DFT results

rev-vdW-DF2 gives a 2D slab of Sn₂AsBr (Pmn2₁) (1 monolayer) an energy of cleavage of 0.3 J/m^2.
rVV10 predicts that a sheet of WTe2 (R3m) (3 layers) has an energy of cleavage of 0.5 J/m^2.
PET-OMAD-S+D3(BJ) (machine-learned potential) predicts that a sheet of In3Se2S (Cm) (2 layers) has an energy of cleavage of 0.5 J/m^2.
rev-vdW-DF2 predicts that a sheet of C (Fmmm) (1 layer) has an energy of cleavage of 0.4 J/m^2.
PBE+D3(BJ) predicts that a sheet of Sb4SeSTe4 (Pm) (2 layers) has an energy of cleavage of 0.4 J/m^2.
r²SCAN+D3(BJ) gives a 2D slab of ordered Hf₀.₇₅Ti₀.₂₅S₂ (P2/m) (1 monolayer) an energy of cleavage of 0.3 J/m^2.
PBE+D3(BJ) predicts that a 2D slab of BiSbTe₃ (C2/m) (number of layers: 2) has an energy of cleavage of 0.5 J/m^2.
r²SCAN+D3(BJ) gives a 2D slab of ZnSn₃O₄ (I4mm) (number of layers: 3) an energy of cleavage of 0.5 J/m^2.
PBE+D3(BJ) predicts that a sheet of In4Se3S (C2/m) (2 layers) has an energy of cleavage of 0.3 J/m^2.
PET-OMat-S+D3(BJ) (machine-learned potential) predicts that a 2D slab of platinum(IV) oxide (P6₃mc) (number of layers: 2) has an energy of cleavage of 0.5 J/m^2.
rVV10 gives a 2D slab of ordered GaSe₀.₇₅S₀.₂₅ (Cm) (1 monolayer) an energy of cleavage of 0.3 J/m^2.
PET-OMAD-S+D3(BJ) (machine-learned potential) predicts that a 2D slab of BiSb₃Te₆ (Cm) (1 monolayer) has an energy of cleavage of 0.8 J/m^2.